PBEsol+U run on HfZrTi2O8 in P2 (remark: doubtful: it includes the strain energy of another functional's geometry) finished: energy of mixing from ZrTiO4 and HfTiO4 in the P2/c structure = -1.516 meV/atom
r2SCAN run on CLa5Se4 in No. 79, neutral native La interstitial (La_i), pure-element reservoirs, 40-atom supercell finished: defect formation energy = 3.04 eV
r2SCAN run on CoNb3Ru2Si3 in No. 38 finished: energy of formation = -0.66 eV per atom
LDA run on AuGaS2 in No. 9, (010) surface plane, 16.8 Å slab (remark: doubtful: it includes the strain energy of another functional's geometry) finished: surface energy = 0.46 J/m²